Simulation summary

WZ AlAs by HSE06 => calculated minimum direct band gap 2.627 eV [experiment: AlAs (zincblende, F-43m): smallest direct gap = 3.14 eV (300 K, transmission)]
GeGaInTe4 (I-4m2) by MACE-MPA-0 (machine-learned potential) => volume 30.1 Å³/atom
MoNb2ReS8 (Pmm2, #25) by GFN1-xTB (tight binding) => DOS within ~0.4 eV of EF 0.357 states/eV per atom
Cu2GaO4Sc (P-3m1, #164) by PBEsol => lowest optical-branch frequency at the BZ center (negative for an imaginary mode) 42.96 cm^-1, relative permittivity εr (electronic contribution, averaged over directions) 6.064
Si6C (R3m), -2.25% uniaxial strain along [11-20] by r2SCAN => DOS within ~0.4 eV of EF 0.090 states/eV per atom
NiPdSi (P3m1, #156), +1.5% uniaxial deformation along [1-100], cell otherwise fixed by PBEsol => DOS within ~0.2 eV of EF 0.508 states/eV per atom, strain energy Es 2.215 meV per atom, uniaxial stress σ (positive in tension) 4.039 GPa
CGeSi (P3m1, #156) by RPBE => ΔEf 0.38 eV atom⁻¹
trigonal K1.5Na0.5CrO4, at 6 GPa by PBE => lowest optical-branch frequency at the BZ center (negative for an imaginary mode) 44.04 cm^-1
ZrTi6N7 (C2/m), +1.5% biaxial strain in the (001) plane, other dimensions held by PBEsol => DOS within ~0.4 eV of EF 0.422 states/eV per atom, strain energy Es 9.022 meV per atom, average of the two in-plane principal stresses (tension taken as positive) 9.857 GPa
CdGeNi2O5 (P4/nmm, #129) by r2SCAN => net magnetic moment μ 0.00 μB/atom
Bi2FeMnO6 (R3, #146), +2% equibiaxial strain in (0001) by PBEsol => net magnetic moment μ 0.70 μB/atom
ordered Na0.5Li0.5TaO3 (R3, #146) by PBE => cell parameter a 5.398 Å, unit-cell parameter c 13.89 Å, density 6.931 g/cm³, mean nearest-neighbour (NN) spacing 2.001 Å, shortest O nearest-neighbour distance 1.930 Å, first-shell O bond distance (max.) 2.320 Å
AgCuNi4Sn2 (R-3m, #166) by PBEsol => DOS within ~0.2 eV of EF 0.525 states/eV per atom
ordered Mg0.4Cd0.2Zn0.4O (R3m, #160) by rSCAN (remark: doubtful: it includes the strain energy of another functional's geometry) => ΔEf -2.04 eV atom⁻¹
ordered Sc0.375In0.125Al0.5N (R-3m, #166) by PBE => hole effective mass (harmonic mean over directions) 0.496 m0
CrHfN2 (P4/mmm, #123) by SevenNet-l3i5 (machine-learned potential) => volume 10.6 Å³/atom